Computed values

CsZnBi [P4/nmm] was studied in DFT (LDA), where its volume per atom equals 33 Å³ per atom.

Within HSEsol, Nb₃AlN₂ [P6₃/mmc] is found to have a DOS near EF (about ±0.4 eV) of 0.465 states/eV per atom, a GH of 112.6 GPa, an E_Hill of 291.9 GPa, an elastic constant C11 of 364.1 GPa, an elastic constant C12 of 194.9 GPa and an elastic constant C13 of 160.6 GPa.

Within DFT-PBEsol, Fe₂Pt₅Zn [I4/mmm] (no spin) is found to have a computed E_gap of 0.0 eV.

InAlS2Se [Cmc21] was studied in r2SCAN+D3(BJ), where its volume per atom equals 23 Å³ per atom.

Within SevenNet-l3i5 (machine-learned potential), KZn₂BO₃F₂ [R32] is found to have an enthalpy of formation of -2.2 eV atom⁻¹.

Within WC, IrPtAg₂Al₄ [P4mm] is found to have a DOS near EF (about ±0.2 eV) of 0.312 states/eV per atom.

IrPd₂ [I4/mmm] was studied in DFT-HSE06, where its DOS near EF (about ±0.2 eV) equals 1.101 states/eV per atom and its average Fermi velocity equals 5.132 10⁵ m/s.

Sr₄PbS₅ [I4/mmm] was studied in DFT-PBEsol, where its reciprocal of the direction-averaged inverse hole effective mass equals 0.226 m_0.

Within DFT-PBEsol, Cu₂Cd₃Sn [Cmmm] is found to have an enthalpy of formation of 0.1 eV atom⁻¹.

Within HSEsol, Sc₂C [P-3m1] (-2.25% biaxial strain in the (0001) plane, other dimensions held) is found to have a DOS near EF (about ±0.2 eV) of 0.499 states/eV per atom, an average Fermi velocity of 2.742 10⁵ m/s, an E_strained − E_unstrained of 15.62 meV atom⁻¹ and an average in-plane normal stress (+ tensile, − compressive) of -6.713 GPa.

SrCa₃SiGe [P1] was studied in DFT-PBEsol, where its enthalpy of formation equals -0.6 eV atom⁻¹.

SrH₂S₂ [P-3m1] was studied in vdW-DF, where its volume per atom equals 23 Å³ per atom.

Within HSE06+D3(BJ), C₈H₁₀N₂O₆ [P1] (remark: doubtful: it includes the strain energy of another functional's geometry) is found to have an enthalpy of formation of -0.5 eV atom⁻¹.

Within rev-vdW-DF2, GeF₄ [I-43m] is found to have a computed E_gap of 5.1 eV.

GaS [R-3m] (-2% biaxial strain in the (10-10) plane) was studied in vdW-DF, where its me* equals 0.37 m_0.

Within DFT-HSE06, Li₂ScInS₄ [P222₁] is found to have an enthalpy of formation of -1.4 eV atom⁻¹.

Within HSE06+D3(BJ), Sr₂SeI₂ [P-3m1] is found to have a computed E_gap of 3.8 eV.

Within DFT-r2SCAN, WOBr₄ [I4] is found to have a computed smallest valence-to-conduction band gap at the same k-point of 1.281 eV.

Ti₄AlN₃ MAX phase (-1.2% biaxial strain in the (0001) plane) was studied in DFT-PBEsol, where its out-of-plane strain ε⊥ for the (0001) orientation equals 0.728 %.

Within MACE-MPA-0 (machine-learned potential), AlGaTa2O8 [Cm] is found to have a volume per atom of 13 Å³ per atom.

Within DFT-PBEsol, Zr₂VNiGe₂ [P-4m2] is found to have a lowest q = 0 optical phonon frequency ν_opt (minus sign if imaginary) of 97.28 cm-1.

Within SG4, Li₅HF₄ [R-3m] (+4.5% biaxial strain in the (0001) plane) is found to have a me* of 0.74 m_0.

Within DFT-r2SCAN, chalcopyrite-type ZnSiP₂ (-1.6% biaxial strain in the (001) plane) is found to have a me* of 0.32 m_0. As measured, unstrained ZnSiP2 (I-42d) has an electron mass of 0.4 m_e (single crystal).

Within DFT-PBEsol, Ni₄Mo₃WS₁₆ [C2] is found to have a volume per atom of 16 Å³ per atom.